First-principles data

1. CrZrVO6 [P42nm]: r²SCAN+U spin splitting between the valence band edges 0.53 eV, onset of opposite-spin states above the bottom of the conduction band 0.44 eV
2. Na2CrNpO6 [P21/c]: r²SCAN+U spin splitting between the valence band edges 1.11 eV, onset of opposite-spin states above the bottom of the conduction band 0.08 eV
3. CaV4O4(PO4)4 [P-1]: r²SCAN+U spin splitting between the valence band edges 0.73 eV, onset of opposite-spin states above the bottom of the conduction band 0.12 eV
4. LiAg2MnCl6 [P1]: r²SCAN+U spin splitting between the valence band edges 0.11 eV, onset of opposite-spin states above the bottom of the conduction band 3.56 eV
5. Fe7Sb10O18Br8 [P-1]: r²SCAN+U+rVV10 spin splitting between the valence band edges 0.02 eV, onset of opposite-spin states above the bottom of the conduction band 0.01 eV
6. RbK2CrCl6 [P21/c]: r²SCAN+U+rVV10 spin splitting between the valence band edges 0.08 eV, onset of opposite-spin states above the bottom of the conduction band 1.33 eV
7. EuSc(BO3)2 [R-3]: r2SCAN meta-GGA spin splitting between the valence band edges 0.47 eV, onset of opposite-spin states above the bottom of the conduction band 3.89 eV
8. Tl2NpCl6 [P21/c]: r²SCAN+U spin splitting between the valence band edges 0.35 eV, onset of opposite-spin states above the bottom of the conduction band 0.62 eV